Simulation summary

We ran HSE06+BSE on SnGe3O6 (R3) (at 0.5 GPa) and found that its lowest optically allowed excitonic transition energy is 3.835 eV and its BSE refractive index at 589 nm is 2.280.